{"compound": "bare (0001) β-Si3N4", "system": "Pt atom (in C8H12Pt; bonded to 3 C, and to N of the surface) of reacted Pt(MeCp)Me3 (split into C9H15Pt (on N and Si) and H (on N)), areal coverage of 0.67 per square nanometer", "method": "HSE06 ΔSCF on r2SCAN+rVV10 geometries", "remark": "not checked against measurements; the surface is metastable, as it has a lower form; other products may be lower; less sure for a transition metal in a compound", "core-level Pt 4f7/2 binding-energy shift (relative to Pt bonded to 8 C in gaseous Pt(MeCp)Me3) [eV]": -0.07}